crystal; system; theory; remark; result
acac adsorbed on Rh(111); acac: acetylacetonate; rev-vdW-DF2; this method missed its lab check; reaction energy to form it from the gases CH4, H2O and H2 4.12 eV
Hf(HI)NI2 adsorbed on the Hf/N termination of HfN(100); -; rev-vdW-DF2; this method missed its lab check; formation energy taking Hf(s), HI(g), NH3(g) and H2(g) as the reference states -6.00 eV
RuO(acac) on Ru(10-11); acac: acetylacetonate; r²SCAN+rVV10//rev-vdW-DF2; the same calculation in rev-vdW-DF2 missed its lab check; formation energy taking Ru(s), CH4(g), H2O(g) and H2(g) as the reference states 3.85 eV
Mo((CH3)3CN)2(C2H4)Cl adsorbed on Mo(110); -; optB88-vdW//rev-vdW-DF2; "the same calculation in rev-vdW-DF2 missed its lab check; some starts fell apart, so it may be short-lived"; E_form (ref. Mo(s), CH4(g), NH3(g), HCl(g), H2(g)) 2.39 eV